Calculated properties

HSE run on Si vacancy near the pseudomorphic Si0.5Ge0.5/Si(001) interface, 4.8 Å deep on the Si side of interface 1, 4 Si bonds at the site (remark: one site in one model; this method missed its lab check) finished: trap energy E_T − E_v in Si0.5Ge0.5 band-edge reference, vertical transition 0 → -1 = 0.44 eV, reorganisation energy released in charge state -1 after vertical charge transition from 0 = 0.21 eV, trap energy E_T − E_v in Si0.5Ge0.5 band-edge reference, vertical transition -1 → 0 = -0.05 eV, reorganisation energy released in charge state 0 after vertical charge transition from -1 = 0.28 eV, ΔQ between the relaxed geometries of charge states 0 and -1 = 6.3 amu^½ Å